Calculated properties

compound, symmetry, functional, remark, result
CaMg2Al2, "I4/mmm, tetragonal", HSE06, without LO-TO splitting, highest zone-center phonon frequency 358 cm-1
Ru2GeO, "R3m, rhombohedral", PBEsol, -, density of states within about 0.2 eV of the Fermi level 0.766 states/eV per atom; mean Fermi velocity 2.756 10⁵ m/s